| Formula | Symmetry | Case | Functional | Result |
|---|---|---|---|---|
| Ag₄TiS₄ | I4̄2m | - | DFT (PBEsol) | lattice constant a 5.900 Å; lattice constant c 10.83 Å; density 5.355 g/cm³; mean distance to the nearest neighbour 2.398 Å; shortest distance between two atoms 2.314 Å |
| NiCuAl₂ | P4/mmm | Ag atom occupying a Cu lattice site (Ag_Cu), with 12.5% silver | DFT (PBEsol) | lattice constant a 2.904 Å; lattice constant c 5.916 Å; mean distance from the doped site to its 8 nearest neighbours 2.627 Å; change in volume per atom 1.641 % |
| CdZn4S3Se2 | Cm | Br substituting for Se (site 2 of 2), 1 in 6 | DFT-LDA | lattice constant a 6.771 Å; lattice constant b 3.909 Å; lattice constant c 16.31 Å; mean distance from the doped site to its 4 nearest neighbours 2.607 Å; change in volume per atom 2.318 % |
| Hf₂Nb₂C₂PN | I4/mmm | - | DFT (PBEsol) | lattice constant a 4.695 Å; lattice constant c 9.221 Å |